{"compound": "ZnO (wurtzite)", "system": "at its own relaxed lattice constants", "method": "r2SCAN+rVV10", "remark": "not checked against measurements", "open-circuit longitudinal sound velocity along the c axis [km/s]": 6.50}
{"compound": "wurtzite AlN with Ca on 12.5% of the cation sites and Si on 12.5% of the cation sites", "system": "stress-free, one quasi-random Al36Ca6Si6N48 cell", "method": "HSE06", "open-circuit longitudinal sound velocity along the c axis [km/s]": 10.22}
{"compound": "strontium- and silicon-codoped wurtzite GaN, with 4.17% and 4.17% of cation sites occupied, respectively", "system": "stress-free, Ga44Sr2Si2N48 SQS supercell, one configuration", "method": "r2SCAN+rVV10", "remark": "not checked against measurements", "open-circuit longitudinal sound velocity along the c axis [km/s]": 7.96}
{"compound": "oxygen-deficient wurtzite ZnO (4.17% of O sites vacant, no charge compensation)", "system": "relaxed lattice, Zn48O46 simulation cell", "method": "PBEsol", "remark": "not checked against measurements", "open-circuit longitudinal sound velocity along the c axis [km/s]": 6.04}